[rev-vdW-DF2] bare Ta(110) surface, ordered monolayer of the amine C6H7N (R-NH2 → RNH2*, R = phenyl), 3.72 molecules/nm², 2 per cell (remark: this kind of calculation missed its lab check; such tilts were far too large; a ring has leant over, and binds through its carbons): mean polar angle of the tail axes w.r.t. the surface normal = 59 degrees
[rev-vdW-DF2] bare α-Al2O3(1-102), ordered monolayer of the amine C12H27N (R-NH2 → RNH2*, R = dodecyl), 2.74 molecules per nm², 2 per cell (remark: this kind of calculation missed its lab check; such tilts were far too large): mean polar angle of the tail axes w.r.t. the surface normal = 61 degrees